Calculated properties

## (010) AgBaF$_{6}$ surface (C2/m), d$_{slab}$ = 11.5 Å
r²SCAN+D3(BJ) results
surface energy: 0.31 J/m²

## YbGa (Pm-3m), (110) surface, 7.5 Å film
r2SCAN results
surface energy: 0.92 J/m²

## (11-20) Rh$_{3}$Mn$_{2}$Ge surface (P-3m1), d$_{slab}$ = 4.2 Å
MACE-MPA-0 (machine-learned potential) results
surface energy: 1.56 J/m²

## rutile MoO2 (P42/mnm), (110) surface, 10.4 Å film
HSE06 results
remark: doubtful: it includes the strain energy of another functional's geometry
surface energy: 1.59 J/m²